Calculated properties

Within B3LYP-D4/C-PCM with no outer waters, [GeOCl(OH)]2- in aqueous media (trigonal pyramidal, S = 0) is found to have a germanium–chlorine bond length of 2.840 angstrom, a Ge–O_oxo distance of 1.750 angstrom and a length of the Ge–O(H) bond of 1.942 angstrom.